GGA-PBEsol run on gamma-Nb4N3 finished: lattice parameter a = 4.361 Å, unit-cell edge length c = 8.585 Å; vs lab value: a = 4.386, c = 8.683 Å (γ)
r²SCAN run on MgAl2GeN4 [Amm2] finished: lattice parameter a = 3.143 Å, length of lattice vector b = 6.344 Å, unit-cell edge length c = 8.925 Å, crystallographic density D_x = 3.861 g/cc, mean nearest-neighbor separation = 1.864 Å, average distance d_avg from Al to the 4 nearest atoms = 1.907 Å
r²SCAN run on Mg2Hg3Zn2Te7 [P1] finished: lattice parameter a = 9.063 Å, length of lattice vector b = 10.11 Å, unit-cell edge length c = 11.99 Å
r²SCAN run on La2Pd4ZnAl3 [C222], Tl substituting for Al (4-fold site), 1 in 9 finished: lattice parameter a = 6.092 Å, length of lattice vector b = 6.498 Å, unit-cell edge length c = 10.09 Å, average of the 4 shortest interatomic distances from the doping site = 2.777 Å, per-atom volume change ΔV/V_0 = 1.507 %